Calculated properties

HSE run on elemental silicon (Si), Mn_i, total spin moment of 4 μB in the +1 charge state and 3 μB in the 0 charge state (remark: such values missed their lab check) finished: relaxation energy (charge +1, from the geometry of charge 0) = 0.07 eV, Huang Rhys factor (charge +1, from the geometry of charge 0) = 3.0, effective phonon energy (charge +1, along the +1/0 configuration coordinate) = 24 meV, relaxation energy (charge 0, from the geometry of charge +1) = 0.07 eV, Huang Rhys factor (charge 0, from the geometry of charge +1) = 2.8, effective phonon energy (charge 0, along the +1/0 configuration coordinate) = 23 meV
HISS run on β-trisilicon tetranitride, Se_N, N site, CN = 3 (Si), d_avg = 1.73 Å, M = 1 μB (q = 0), 0 μB (q = -1) (remark: one charge is never the lowest (negative U); such values missed their lab check) finished: relaxation energy (charge 0, from the geometry of charge -1) = 1.36 eV, Huang Rhys factor (charge 0, from the geometry of charge -1) = 29, effective phonon energy (charge 0, along the 0/-1 configuration coordinate) = 42 meV, relaxation energy (charge -1, from the geometry of charge 0) = 1.47 eV, Huang Rhys factor (charge -1, from the geometry of charge 0) = 28, effective phonon energy (charge -1, along the 0/-1 configuration coordinate) = 47 meV
DD-r²SCAN run on baddeleyite-type hafnium(IV) oxide, v_O-La_Hf, O site, CN = 3 (Hf), d_avg = 2.08 Å, M = 1 μB (q = 0), 0 μB (q = -1) (remark: such values missed their lab check) finished: relaxation energy (charge 0, from the geometry of charge -1) = 0.98 eV, Huang Rhys factor (charge 0, from the geometry of charge -1) = 29, effective phonon energy (charge 0, along the 0/-1 configuration coordinate) = 28 meV, relaxation energy (charge -1, from the geometry of charge 0) = 0.93 eV, Huang Rhys factor (charge -1, from the geometry of charge 0) = 28, effective phonon energy (charge -1, along the 0/-1 configuration coordinate) = 26 meV
HISS run on 4H-carborundum, H_i-P_Si, at the h site of Si, total magnetic moment 0 μ_B for q = +2 and 1 μ_B for q = +1, metastable configuration for q = +2 (remark: one charge is never the lowest (negative U); the pair isn't bound at some charges; from an extrapolated curve; such values missed their lab check) finished: relaxation energy (charge +1, from the geometry of charge +2) = 1.94 eV
HISS run on alpha-quartz silicon(IV) oxide, Pt_i, M_tot = 1 μ_B at q = -1, M_tot = 0 μ_B at q = -2, metastable state at q = -1 (remark: one charge is never the lowest (negative U); such values missed their lab check) finished: relaxation energy (charge -1, from the geometry of charge -2) = 1.00 eV, Huang Rhys factor (charge -1, from the geometry of charge -2) = 41, effective phonon energy (charge -1, along the -1/-2 configuration coordinate) = 18 meV, relaxation energy (charge -2, from the geometry of charge -1) = 1.10 eV, Huang Rhys factor (charge -2, from the geometry of charge -1) = 47, effective phonon energy (charge -2, along the -1/-2 configuration coordinate) = 17 meV
HISS run on indium gallium zinc oxide (InGaZnO4) (P2/m, no. 10), Hg_Ga, no cation disorder, net spin moment per supercell 0 μB in charge state +1 and 1 μB in charge state 0 (remark: a lower electronic state was found; such values missed their lab check) finished: relaxation energy (charge +1, from the geometry of charge 0) = 0.85 eV, Huang Rhys factor (charge +1, from the geometry of charge 0) = 17, effective phonon energy (charge +1, along the +1/0 configuration coordinate) = 43 meV, relaxation energy (charge 0, from the geometry of charge +1) = 0.97 eV, Huang Rhys factor (charge 0, from the geometry of charge +1) = 21, effective phonon energy (charge 0, along the +1/0 configuration coordinate) = 41 meV
DD-r²SCAN run on gallium mononitride (GaN), Sr_Ga, total spin moment of 2 μB in the +1 charge state and 1 μB in the 0 charge state (remark: such values missed their lab check) finished: relaxation energy (charge +1, from the geometry of charge 0) = 0.59 eV, Huang Rhys factor (charge +1, from the geometry of charge 0) = 18, effective phonon energy (charge +1, along the +1/0 configuration coordinate) = 28 meV, relaxation energy (charge 0, from the geometry of charge +1) = 0.66 eV, Huang Rhys factor (charge 0, from the geometry of charge +1) = 19, effective phonon energy (charge 0, along the +1/0 configuration coordinate) = 30 meV
r²SCAN run on sapphire (aluminum(III) oxide), Ru_i, total spin moment of 1 μB in the -1 charge state and 0 μB in the -2 charge state (remark: one charge is never the lowest (negative U); such values missed their lab check) finished: relaxation energy (charge -1, from the geometry of charge -2) = 1.59 eV, Huang Rhys factor (charge -1, from the geometry of charge -2) = 46, effective phonon energy (charge -1, along the -1/-2 configuration coordinate) = 29 meV, relaxation energy (charge -2, from the geometry of charge -1) = 1.69 eV, Huang Rhys factor (charge -2, from the geometry of charge -1) = 39, effective phonon energy (charge -2, along the -1/-2 configuration coordinate) = 37 meV
HISS run on monoclinic gallium sesquioxide, Mg_Ga, Ga site, CN = 6 (O), d_avg = 2.00 Å, M = 1 μB (q = 0), 0 μB (q = -1) (remark: this level is far from its measurements; such values missed their lab check) finished: relaxation energy (charge 0, from the geometry of charge -1) = 1.37 eV, Huang Rhys factor (charge 0, from the geometry of charge -1) = 36, effective phonon energy (charge 0, along the 0/-1 configuration coordinate) = 33 meV, relaxation energy (charge -1, from the geometry of charge 0) = 1.54 eV, Huang Rhys factor (charge -1, from the geometry of charge 0) = 36, effective phonon energy (charge -1, along the 0/-1 configuration coordinate) = 38 meV
HISS run on zinc-blende SiGe (F-43m), vacancy of Si next to interstitial F, an ordered alloy, net spin 1 μB at charge 0 and 2 μB at charge -1 (remark: the same atoms are lower as another defect; the spin is unsure; such values missed their lab check) finished: relaxation energy (charge 0, from the geometry of charge -1) = 0.23 eV, Huang Rhys factor (charge 0, from the geometry of charge -1) = 19, effective phonon energy (charge 0, along the 0/-1 configuration coordinate) = 12 meV, relaxation energy (charge -1, from the geometry of charge 0) = 0.18 eV, Huang Rhys factor (charge -1, from the geometry of charge 0) = 15, effective phonon energy (charge -1, along the 0/-1 configuration coordinate) = 12 meV